DFT results

formula; system; theory; remark; ⁶⁷Zn quadrupolar coupling constant C_Q [MHz]; asymmetry parameter η of the electric field gradient tensor
a-InZnO (In:Zn = 1:2); "Zn atom (bonded to 4 O; 2.71 Å from the defect) at an O vacancy holding one H (charge -1; as H on metal; the missing O was bonded to 2 In and 2 Zn; nearest metals Zn at 1.9 Å, In at 2.1 Å, In at 2.3 Å, Zn at 2.7 Å and Zn at 3.2 Å)"; r²SCAN; "such values missed their lab check; a learned potential made the glass; it may ionize in a larger cell; metals trap two of the electrons, and in HSE06 such forms are almost never as stable as charge +1"; 25.2; 0.23